{"formula": "Sc8Ni6InSn", "sg": "P2/m", "xc": "DFT-HSE06", "remark": "doubtful: the cell and its end members may not have kept one structure", "excess enthalpy over a mechanical mixture of R-3m Sc4Ni3In and R-3m Sc4Ni3Sn [meV per atom]": -0.931}